Computed values

Formula & Space group & Case & Theory & Remark & Result \\
\hline
Ba3Sc2Bi4 & C2/m & neutral Bi vacancy (6-fold site), 27-atom cell, from the pure elements & SevenNet-0 (machine-learned potential) & - & E$_{form}$ 1.3 eV \\
BaMgO2 & Pnma & - & HSE06 hybrid DFT & - & calculated bandgap 4.8 eV \\
Nb$_{2}$MoCo & Fm$\bar{3}$m, no. 225 & (110)-oriented surface, 6.6 Å thick & HISS & - & calculated bandgap 0.0 eV \\
MgScPd$_{4}$Ga$_{2}$ & R$\bar{3}$m, no. 166 & (10$\bar{1}$0)-oriented surface, 5.1 Å thick & r2SCAN meta-GGA & - & γ$_{surf}$ 1.3 J/m^2 \\
Co2ErSi2 & I4/mmm & - & r2SCAN meta-GGA & - & density of states within about 0.4 eV of the Fermi energy 0.629 states/eV per atom; spin polarisation near the Fermi level -23.99 %; max. atomic spin moment m$_{s}$ 2.913 Bohr magnetons \\
PdNiSb$_{4}$ & P2$_{1}$/c, no. 14 & - & MACE-MPA-0 (machine-learned potential) & - & Hill shear modulus 31.12 GPa; VRH-averaged elastic modulus E 82.96 GPa; VRH Poisson's ratio 0.333; longitudinal sound velocity v$_{l}$ (polycrystalline) 3.904 km/s; aggregate shear-wave velocity V$_{S}$ 1.954 km/s; Θ$_{D}$ (elastic) 232.4 K \\
BaIn$_{2}$Te$_{4}$ & I422, no. 97 & (100)-oriented surface, 12.7 Å thick & PET-MAD-S 1.6 (machine-learned potential) & - & γ$_{surf}$ 0.2 J/m^2 \\
YSc$_{4}$AlN$_{6}$ & Pmmm, no. 47 & indium substituting for scandium (site 1 of 2), 1/8 substitution & HSE06 hybrid DFT & - & calculated maximum bandgap in the neighbourhood of the Fermi energy 1.552 eV; calculated HOMO-LUMO gap 1.552 eV \\
Na$_{5}$Li$_{3}$ & Im$\bar{3}$m, no. 229 & magnesium substituting for sodium (next to 8 Na), 1/20 substitution & DFT (PBEsol) & doubtful & substitution energy 0.3 eV \\
Ti$_{3}$Sn$_{2}$N$_{5}$ & C2/m, no. 12 & - & DFT (PBEsol) & - & smallest interatomic separation 1.970 Å \\
Fe3Al5 & P4/mmm & neutral Fe vacancy (site 1 of 2), 32-atom cell & DFT (PBEsol) & - & spin polarisation near the Fermi level -12.94 % \\
RhCoAl$_{2}$ & Fm$\bar{3}$m, no. 225 & neutral rhodium on the cobalt site, 32 atoms per supercell & r2SCAN+rVV10 & doubtful & density of states within about 0.4 eV of the Fermi energy 0.347 states/eV per atom \\
TaWS4 & R3m & As substituting for S (site 4 of 4), 1 in 16 & HSE06+D3(BJ) & doubtful: it includes the strain energy of another functional's geometry & substitution energy 2.6 eV \\
PbSnSSe & Cm & - & HSE06 hybrid DFT & - & calculated maximum bandgap in the neighbourhood of the Fermi energy 0.520 eV; calculated HOMO-LUMO gap 0.520 eV \\
Zr$_{3}$Co$_{2}$Cu$_{3}$ & P$\bar{6}$2m, no. 189 & (10$\bar{1}$0)-oriented surface, 17.0 Å thick & HSEsol & - & density of states within about 0.2 eV of the Fermi energy 0.613 states/eV per atom \\
MgZn2-type ScTc$_{2}$ & - & zirconium substituting for scandium, 1/12 substitution & HSE06 hybrid DFT & - & substitution energy -0.4 eV \\
SnZn$_{2}$HgS$_{4}$ & P$\bar{4}$2m, no. 111 & - & HSE06 hybrid DFT & - & calculated bandgap 0.6 eV \\
Ru$_{2}$GeSi & Fm$\bar{3}$m, no. 225 & cobalt substituting for ruthenium, 1/16 substitution & DFT (PBEsol) & - & density of states within about 0.4 eV of the Fermi energy 0.298 states/eV per atom \\
Sr$_{3}$MnN$_{3}$ & P6$_{3}$/m, no. 176 & - & PBEsol+DMFT & - & largest lasting magnetic moment of any d shell in the paramagnetic regime 1.784 Bohr magnetons; largest unscreened (instantaneous) d-shell local moment 2.332 Bohr magnetons \\
CeRh$_{2}$Ge$_{2}$ & I4/mmm, no. 139 & - & DFT (PBEsol) & - & density of states within about 0.2 eV of the Fermi energy 1.463 states/eV per atom \\
CdI2-type titanium ditelluride & - & iridium substituting for titanium, 1/9 substitution & r2SCAN+rVV10 & - & a-axis lattice constant 3.771 Å; c-axis length 6.635 Å; avg. dopant–NN distance (6 neighbors) 2.704 Å; ΔV$_{atom}$/V$_{atom}$ -0.262 % \\
Y$_{6}$PbGeC$_{2}$ & Fm$\bar{3}$m, no. 225 & - & r2SCAN meta-GGA & - & density of states within about 0.4 eV of the Fermi energy 0.427 states/eV per atom; Hill shear modulus 65.70 GPa; VRH-averaged elastic modulus E 156.9 GPa; E$_{mix}$ (ref. Y$_{3}$GeC and Y$_{3}$PbC, both Pm$\bar{3}$m) 5.897 meV per atom; VRH Poisson's ratio 0.194; longitudinal sound velocity v$_{l}$ (polycrystalline) 5.346 km/s \\
Ti3FeIr2 & P4/mmm & (101) surface, 5.6 Å film & HSE06 hybrid DFT & doubtful & density of states within about 0.2 eV of the Fermi energy 0.369 states/eV per atom \\
AgBSe$_{2}$ & P$\bar{1}$, no. 2 & 2D sheet, 1L nanosheet & DFT-LDA & - & VBM depth below vacuum 5.8 eV \\